reconstructed, F-bearing fluorinated wurtzite ZnO(10-10) surface with 6.0 HF/nm² adsorbed, simulation cell with a 1.34 nm² cross-section parallel to the surface by r2SCAN+rVV10 (remark: a rebuilt layer, which a real surface needn't reach; from a provisional projection) -> mean ICOHP of the intact back bonds to Zn before the modification (surface O bonded to 1 H of the added atoms) -2.09 eV, mean ICOHP of the intact back bonds to Zn after the modification (surface O bonded to 1 H of the added atoms) -1.83 eV